With HSE12s, we obtain for TaPt2S3Se3 (P3m1) (-2.4% uniaxial strain along [1-100]) a calculated Eg of 0.0 eV.
Calculations on Ta₂PdSi₂ (Immm) (in the Zr₂PdSi₂ lattice) with DFT (PBEsol) yield a calculated Eg of 0.0 eV.
With PBEsol+U, we obtain for Be₂Zn₃Se₄Te (R3m) a calculated Eg of 1.5 eV.
With HSE06 hybrid DFT, we obtain for chalcopyrite CuGaSe₂ ((110) biaxial strain, ε = +2.25%) a calculated Eg of 1.2 eV. When unstrained CuGaSe2 (chalcopyrite, I-42d) is measured, the band gap is 1.73 eV (low temperature).
Calculations on chalcopyrite ZnSnP2 (I-42d) (+1% biaxial strain in the (001) plane) with DFT (PBEsol) yield a calculated Eg of 0.7 eV. Experimentally, unstrained ZnSnP2 (chalcopyrite, I-42d) has a band gap of 1.66 eV (at Γ).
Calculations on LiN₃ (R3̄m) with HSE06 hybrid DFT yield a calculated Eg of 5.1 eV.
With WC, we obtain for SrMgZn₃ (I4̄m2) a calculated Eg of 0.0 eV.
Calculations on AcLuTe₃ (Cmcm) with HSE06 hybrid DFT yield a calculated Eg of 0.8 eV.
With DFT (PBEsol), we obtain for Ti₂TaAl₃ (P2/m) a calculated Eg of 0.0 eV.
With DFT (PBEsol), we obtain for LiCdSeI (R3m) (in the LiHgSeI lattice) a calculated Eg of 1.3 eV.
Calculations on Zn₂SiO₄-III (Pnma) (+3% [001]/[010] shear strain) with r2SCAN+D4 yield a calculated Eg of 3.4 eV. Measurements on unstrained Zn2SiO4 (willemite, R-3) find a band gap of 5.4 eV.
With r2SCAN+D3(BJ), we obtain for SrZn2 (Imma) (on the lattice of SrAl2) a calculated Eg of 0.0 eV.